DFT results

HSE06 with spin–orbit coupling predicts that the In₀.₃₁₂₅Al₀.₆₈₇₅As/In₀.₈₁₂₅Ga₀.₁₈₇₅P interface on InP(110) has a conduction-band edge of In₀.₈₁₂₅Ga₀.₁₈₇₅P above that of In₀.₃₁₂₅Al₀.₆₈₇₅As of -0.430 eV, a valence-band edge of In₀.₃₁₂₅Al₀.₆₈₇₅As above that of In₀.₈₁₂₅Ga₀.₁₈₇₅P of 0.107 eV, a calculated band gap Eg of In₀.₃₁₂₅Al₀.₆₈₇₅As of 1.633 eV and a calculated band gap Eg of In₀.₈₁₂₅Ga₀.₁₈₇₅P of 1.310 eV.

a dielectric-dependent hybrid with spin–orbit coupling predicts that the KTa₀.₅Nb₀.₅O₃/CaHfO₃ interface on LaGa₀.₂₅Sc₀.₇₅O₃(001) has a valence-band edge of KTa₀.₅Nb₀.₅O₃ above that of CaHfO₃ of 0.403 eV, a calculated band gap Eg of KTa₀.₅Nb₀.₅O₃ of 3.253 eV and a calculated band gap Eg of CaHfO₃ of 6.667 eV.

r2SCAN with HSE06 band edges predicts that TaSi2 on Si(110), with segregated Sr (remark: this method failed its lab check) has an n-type barrier height of 0.24 eV and a p-type barrier height of 0.88 eV.

r2SCAN+rVV10 with HSE06 band edges predicts that a tetragonal CuBSe₂(110)/orthorhombic Ba₃P₄(010) stack has a valence-band edge of CuBSe₂ above that of Ba₃P₄ of -0.74 eV and a conduction-band edge of CuBSe₂ above that of Ba₃P₄ of 0.53 eV.

r2SCAN+rVV10 gives P-4m2 InGaP2(112) [zincblende (110)] on F-43m AlP(110) a separation work of 2.10 J/m², a minimum film–substrate interatomic distance of 2.35 Å and an interfacial dipole shift of -0.06 eV.

DFT-r2SCAN gives MoSi₂/Ge(111) an interface energy of 1.68 J/m².

HSE06 with spin–orbit coupling predicts that the Al₀.₅Ga₀.₅As₀.₆₂₅P₀.₃₇₅/In₀.₁₂₅Ga₀.₈₇₅As₀.₆₂₅P₀.₃₇₅ interface on GaAs(110) has a conduction-band edge of In₀.₁₂₅Ga₀.₈₇₅As₀.₆₂₅P₀.₃₇₅ above that of Al₀.₅Ga₀.₅As₀.₆₂₅P₀.₃₇₅ of -0.208 eV, a valence-band edge of Al₀.₅Ga₀.₅As₀.₆₂₅P₀.₃₇₅ above that of In₀.₁₂₅Ga₀.₈₇₅As₀.₆₂₅P₀.₃₇₅ of -0.281 eV, a calculated band gap Eg of Al₀.₅Ga₀.₅As₀.₆₂₅P₀.₃₇₅ of 1.970 eV and a calculated band gap Eg of In₀.₁₂₅Ga₀.₈₇₅As₀.₆₂₅P₀.₃₇₅ of 1.481 eV.

r2SCAN+rVV10 gives a rhombohedral Bi(0001)/cubic PrB₆(111) stack a separation work of 0.52 J/m², a shortest distance across the interface of 2.64 Å and a contact potential difference Φ(Bi) − Φ(PrB₆) of -0.11 eV.

r2SCAN+rVV10 predicts that F-43m ZnS(110) on F-43m CuBr(110) (remark: not checked against measurements) has a valence-band edge of ZnS above that of CuBr of -1.52 eV and a conduction-band edge of ZnS above that of CuBr of 0.32 eV.

r2SCAN+rVV10 predicts that a tetragonal Ba₃SiO₅(110)/tetragonal InGaSb₂(100) [zincblende (110)] stack has a separation work of 0.78 J/m², a shortest distance across the interface of 1.99 Å and an interface dipole potential step ΔV of -2.48 eV.

DFT-r2SCAN predicts that a Zn₃Sr electrode on HfO₂ (remark: a learned potential made the glass; this method failed a lab check: effective work function on HfO₂) has an effective work function of 3.245 eV.

DFT-r2SCAN gives sulfur occupying the phosphorus site at the boundary between the In₀.₅Al₀.₅P layer and the underlying In₀.₅Ga₀.₅P(001) (0.78×10¹⁴ atoms/cm²) an interface segregation energy with respect to a bulk-like site in In₀.₅Ga₀.₅P of 0.00 eV and an interface segregation energy with respect to a bulk-like site in In₀.₅Al₀.₅P of 0.00 eV.